Calculated properties

Crystal & Space group & Case & Theory & Remark & Transverse orbital magnetoresistance Δρ/ρ at Bλ = 100 T nm (averaged over three axes) [%] & Transverse orbital magnetoresistance Δρ/ρ at Bλ = 1000 T nm (averaged over three axes) [%] & Orbital Δρ_∥/ρ_0 averaged over three axes at Bℓ = 100 T·nm [%] & Orbital Δρ_∥/ρ_0 averaged over three axes at Bℓ = 1000 T·nm [%] \\
\hline
C49 hafnium disilicide & Cmcm & after r2SCAN structural relaxation, unit cell with c < a < b & HSE06 + Boltzmann transport with a constant mean free path & not checked against measurements & 2.0 & 55 & 1.2 & 30 \\
YRu3B2 & P6/mmm & r2SCAN structure & r2SCAN + Boltzmann transport with a constant mean free path & not checked against measurements & 1.8 & 38 & 0.86 & 16 \\
Pd7Ga3 & C2/m & crystal structure from r²SCAN, cell edges b, c, a in order of increasing length & LAK + Boltzmann transport with a constant mean free path & not checked against measurements & 2.3 & 54 & 1.2 & 28 \\
Sc2Pt & Pnma & r2SCAN-relaxed structure, b < a < c & r2SCAN + Boltzmann transport with a constant mean free path & not checked against measurements & 2.7 & 60 & 1.0 & 17 \\
BiReO4 & Cmcm & r2SCAN-optimized geometry with lattice parameters a < c < b & r2SCAN + Boltzmann transport with a constant mean free path & not checked against measurements & 0.74 & 27 & 0.68 & 11 \\
dizirconium silicide & I4/mcm & r2SCAN-relaxed structure & LAK + Boltzmann transport with a constant mean free path & not checked against measurements & 2.2 & 67 & 0.82 & 14 \\
MgRh6As4 & P-6m2 & r2SCAN structure & LAK + Boltzmann transport with a constant mean free path & not checked against measurements & 3.3 & 78 & 2.0 & 26 \\
LaIn3 & Pm-3m & r2SCAN-relaxed structure & HSE06 + Boltzmann transport with a constant mean free path & not checked against measurements & 2.0 & 42 & 1.5 & 25 \\
HfNi4P2 & P42/mnm & r2SCAN-relaxed structure & HSE06 + Boltzmann transport with a constant mean free path & not checked against measurements & 2.0 & 44 & 0.62 & 10 \\
La3Tl5 & Cmcm & r2SCAN-relaxed structure, b < a < c & r2SCAN+SOC + Boltzmann transport with a constant mean free path & not checked against measurements & 3.5 & 80 & 1.2 & 19 \\
Sr3Al2Si2 & Immm & relaxed using the r2SCAN functional, a the shortest axis and c the longest & r2SCAN + Boltzmann transport with a constant mean free path & not checked against measurements & 0.55 & 29 & 0.18 & 7.4 \\
BaGe3 & P63/mmc & r2SCAN structure & LAK + Boltzmann transport with a constant mean free path & not checked against measurements & 1.2 & 27 & 0.59 & 12 \\